Formula  Symmetry  System  Method  Remark  Directionally averaged hole effective mass (harmonic mean) [mₑ]
tetragonal Ca1 Cl4 Sr1  #129  2 + 2 superlattice  LDA  doubtful  0.970
Cu2HgSiSe2Te2  C2  -  MGGAC  -  0.285